Simulation summary

| Compound | Symmetry | Case | measured | Functional | Remark | Result |
|---|---|---|---|---|---|---|
| LiAgAl2S4 | I-4 | on the lattice of LiAgAl2Se4 | - | mBJ | - | computed energy gap 3.30 eV |
| Li2WOF5 | Cm | - | - | PET-OMat-S (machine-learned potential) | - | arithmetic mean of the Voigt and Reuss shear moduli 33.08 GPa; Hill-averaged Young's modulus 83.18 GPa; VRH Poisson's ratio 0.257; longitudinal wave velocity of the polycrystalline aggregate 4.475 km/s; v_t (polycrystal) 2.558 km/s; Θ_D (elastic) 377.5 K |
| Ca2FeO2F2 | I4/mmm | - | - | DFT-r2SCAN | without LO-TO splitting | top zone-centre optical mode 590 1/cm |
| Mg2Zn2S3Te | P3m1 | at 2 GPa | - | DFT-HSE06 | - | ΔV/V -3.244 % |
| ZnV2Ga4 | I4/mmm | - | - | DFT-PBEsol | without LO-TO splitting | top zone-centre optical mode 311 1/cm |
| ScAs3Se4Te2 | Cm | - | - | rVV10 | - | volume per atom 26.9 A^3/atom |
| ilmenite-type magnesium titanium trioxide | - | - | formation enthalpy -1573 kJ/mol (geikielite, rhombohedral, 298 K) | AM05 | - | formation enthalpy -3.11 eV/atom |
| CaNbB4 | P6/mmm | - | - | optB88-vdW | - | volume per atom 10.5 A^3/atom |
| La4Lu | R-3m | under an applied pressure of 2 GPa | - | HISS | - | volume per atom 35.6 A^3/atom |
| Heusler VNi2Sn | Fm-3m | - | - | PET-OMat-S (machine-learned potential) | without LO-TO splitting | top zone-centre optical mode 200 1/cm |
| SrRhAl6 | P4/mmm | - | - | PET-MAD-S 1.6 (machine-learned potential) | - | volume per atom 19.6 A^3/atom |
| Sr2Nb2O7 (strontium pyroniobate) | C2/m | - | - | DFT-r2SCAN | - | m_h* (harmonic average over directions) 1.992 mₑ |
| Pd9InSn2 | P-3m1 | - | - | DFT (LDA) | doubtful: it includes the strain energy of another functional's geometry | formation enthalpy -0.49 eV/atom |
| VSTe | P3m1 | - | - | HSE06+D3(BJ) | doubtful | formation enthalpy -0.86 eV/atom |
| LaAgAu3 | Imm2 | - | - | DFT-r2SCAN | - | volume per atom 21.8 A^3/atom |
| normal spinel magnesium aluminium oxide | - | uniaxially strained by -1% along [110] | - | MACE-MPA-0 (machine-learned potential) | - | strain energy 0.819 meV atom⁻¹; stress along the uniaxial loading direction (positive for tension) -2.734 GPa |
| As4Se5 | P21/m | - | - | r2SCAN50 | - | computed lowest direct bandgap 4.380 eV |
| Al2AsSb | I-42d | - | - | DFT-r2SCAN | - | m_h* (harmonic average over directions) 0.276 mₑ |
| CaIn3 | Pm-3m | - | - | DFT-r2SCAN | - | formation enthalpy -0.41 eV/atom |
| YTiN2 | R-3m | same cell size and shape as YHfN2 | - | r2SCAN+D3(BJ)-ATM | - | near-Fermi-level density of states (DOS, window half-width ≈ 0.2 eV) 0.384 states/eV per atom; average Fermi velocity 5.014 10⁵ m/s |
| Hf2SeS | Imma | - | - | DFT-HSE06 | - | Θ_D (elastic) 334.2 K |
| HfCu2Al | P63/mmc | same cell size and shape as TiCu2Al | - | LDA (VWN) | - | computed energy gap 0.00 eV |
| Mg2SeTe | I-42d | -0.75% biaxial strain in the (100) plane | - | DFT-HSE06 | - | computed lowest direct bandgap 3.228 eV |
| In3Al2Sb5 | Imm2 | - | - | DFT (LDA) | doubtful: it includes the strain energy of another functional's geometry | formation enthalpy -0.13 eV/atom |